First-principles data

According to PBE, the (110) surface of PtCuO2 in Pmna (8.2 Å film) has a mean density of states in a window of roughly ±0.2 eV centred on E_F of 0.626 states/eV per atom. At the PBEsol level, the (010) surface of orthorhombic CoTe2 in Pnnm (6.3 Å film) (remark: doubtful) shows a mean density of states in a window of roughly ±0.2 eV centred on E_F of 0.565 states/eV per atom, a DOS spin polarization near E_F of -38.75 % and a largest atomic spin magnetic moment of 0.758 Bohr magnetons.